{"formula": "hexagonal MoC (molybdenum monocarbide)", "sg": "No. 187", "case": "lithium in an interstitial position (Li_i)", "xc": "DFT-r2SCAN", "remark": "not checked against measurements", "solution energy (against bulk Li) [eV]": 2.38}
{"formula": "Ru interstitial in amorphous SiBCN with an H content of 8%", "case": "total charge +1, E_F halfway between the band edges, sample mean over cells with the metal at each cell's lowest-energy site", "xc": "r2SCAN+rVV10 on r2SCAN geometries", "remark": "not checked against measurements; the glass is a bond-switching model; the guest binds to a flaw of the glass in some cells; the glass settled further in some cells; charge or spin leaves the guest in some cells", "solution energy (against bulk Ru) [eV]": 1.87}
{"formula": "HfN", "sg": "Fm-3m", "case": "Ca on Hf's site", "xc": "optB86b-vdW on r2SCAN geometries", "remark": "not checked against measurements", "solution energy (against bulk Ca and bulk Hf) [eV]": 0.38}
{"formula": "trigonal V2N (divanadium nitride)", "sg": "No. 162", "case": "magnesium-on-vanadium substitution (Mg_V)", "xc": "DFT-r2SCAN", "remark": "not checked against measurements", "solution energy (against bulk Mg and bulk V) [eV]": 1.63}
{"formula": "non-crystalline Zr2Al2O7", "case": "one Kr atom, lowest-energy site in one cell, centered 2.4 Å from the nearest atom of the pristine glass, shortest contact Kr–O 2.73 Å", "xc": "PBE0-D3(BJ) on r2SCAN+rVV10 geometries", "remark": "not checked against measurements; a learned potential made the glass; bonds of the glass change", "solution energy (from the free gas, negative if bound) [eV]": 1.51}
{"formula": "Mo2C", "sg": "Pbcn", "case": "B trapped at a vacancy of Mo, B next to 1 C and 4 Mo, including the vacancy's formation, B taken from α-rhombohedral B, removed Mo referred to the pure element", "xc": "DFT-r2SCAN", "remark": "not checked against measurements", "solution energy (without zero-point energy) [eV]": 2.35}
{"formula": "Ti3SiC2", "sg": "P63/mmc", "case": "In on Ti's site, the lowest of the inequivalent sites", "xc": "DFT-r2SCAN", "remark": "not checked against measurements", "solution energy (against bulk In and bulk Ti) [eV]": 4.46}
{"formula": "additional palladium atom in the amorphous Si3N4 matrix", "case": "total charge -1, E_F halfway between the band edges, sample mean over cells with the metal at each cell's lowest-energy site", "xc": "HSE06 on r2SCAN geometries", "remark": "not checked against measurements; a learned potential made the glass; the guest binds to a flaw of the glass in some cells; charge or spin leaves the guest in some cells; the glass settled further in some cells", "solution energy (against a free Pd atom) [eV]": -1.30}
{"formula": "trigonal Ta2C (tantalum hemicarbide)", "sg": "No. 164", "case": "iridium-on-carbon substitution (Ir_C)", "xc": "DFT-r2SCAN", "remark": "not checked against measurements", "solution energy (against bulk Ir and diamond) [eV]": 6.67}
{"formula": "ZrC", "sg": "Fm-3m", "case": "Li on Zr's site", "xc": "DFT-r2SCAN", "remark": "not checked against measurements", "solution energy (against bulk Li and bulk Zr) [eV]": 6.30}
{"formula": "RhAl", "sg": "Pm-3m", "case": "He trapped at a vacancy of Al, He next to 8 Rh and 6 Al, including the vacancy's formation, He taken from He gas, removed Al referred to the pure element", "xc": "r2SCAN+rVV10 on rescaled r2SCAN geometries", "remark": "not checked against measurements", "solution energy (without zero-point energy) [eV]": 3.80, "solution energy (with zero-point energy from r2SCAN) [eV]": 3.89}
{"formula": "hexagonal TaSi2 (tantalum disilicide)", "sg": "No. 180", "case": "potassium-on-tantalum substitution (K_Ta)", "xc": "optB86b-vdW on r2SCAN geometries", "remark": "not checked against measurements", "solution energy (against bulk K and bulk Ta) [eV]": 6.26}